Calculated properties

## a-InGaZnO4 (cooling rate 3 K/ps), Ga atom (bonded to 5 O; to 4 O without the defect; 2.78 Å from the defect) at interstitial H (charge -1; as H on metal; nearest metals In at 1.8 Å, Ga at 2.1 Å, Ga at 2.6 Å, Ga at 2.8 Å and Ga at 2.8 Å)
HSE06 on r2SCAN geometries results
remark: such values missed their lab check; a learned potential made the glass; usually not the lowest form at this charge; includes a lasting rearrangement of the glass
nuclear quadrupole coupling constant C_Q of ⁷¹Ga: -10.0 MHz